Simulation summary

At the hybrid DFT (HSE06) level, CdCN$_3$H$_6$I$_3$ in Cc shows an ε$_∞$ of 3.30, a refractive index (RI) of 1.82, a linear birefringence of 0.092, a reflectivity below the band gap of 0.084 and an electronic polarizability of 26.9 Å³ per formula unit. At the hybrid DFT (HSE06) level, BiRb$_3$O$_3$ in P2$_1$3 shows an ε$_∞$ of 2.96, a refractive index (RI) of 1.72, a linear birefringence of 0.000, a reflectivity below the band gap of 0.070 and an electronic polarizability of 16.0 Å³ per formula unit. At the r²SCAN and r²SCAN+rVV10 level, ZnInAlTe4 in I-4 shows an ε$_∞$ of 8.03, a lattice contribution to the permittivity ε$_{latt}$ of 2.66, a refractive index (RI) of 2.83, a linear birefringence of 0.002, a reflectivity below the band gap of 0.229 and an electronic polarizability of 37.6 Å³ per formula unit. At the DFT (r2SCAN) level, Cu2C5NH4SBr in Pc shows an ε$_∞$ of 4.32, a lattice contribution to the permittivity ε$_{latt}$ of 0.94, a refractive index (RI) of 2.08, a linear birefringence of 0.314, a reflectivity below the band gap of 0.123 and an electronic polarizability of 22.8 Å³ per formula unit. At the hybrid DFT (HSE06) level, MoCaO$_4$ in C2/m shows an ε$_∞$ of 2.85, a refractive index (RI) of 1.69, a linear birefringence of 0.021, a reflectivity below the band gap of 0.065 and an electronic polarizability of 9.13 Å³ per formula unit. Measurements on MoCaO4 (I41/a) find a refractive index of 1.97. Measurements on MoCaO4 (powellite, I41/a) find a size of the birefringence of 0.011 (at 589 nm). At the hybrid DFT (HSE06) level, SrPdSe$_2$O$_6$ in C2/c shows an ε$_∞$ of 3.44, a refractive index (RI) of 1.85, a linear birefringence of 0.300, a reflectivity below the band gap of 0.089 and an electronic polarizability of 17.0 Å³ per formula unit. At the DFT (r2SCAN) level, Al$_2$C$_3$N$_6$ in R$\bar{3}$c shows an ε$_∞$ of 3.57, a lattice contribution to the permittivity ε$_{latt}$ of 5.03, a refractive index (RI) of 1.89, a linear birefringence of 0.556, a reflectivity below the band gap of 0.095 and an electronic polarizability of 12.9 Å³ per formula unit. According to hybrid DFT (HSE06), chalcopyrite AgAlSe2 in I-42d has an ε$_∞$ of 5.82, a refractive index (RI) of 2.41, a linear birefringence of 0.058, a reflectivity below the band gap of 0.171 and an electronic polarizability of 14.5 Å³ per formula unit. When it is measured, the refractive index is 2.47 (chalcopyrite).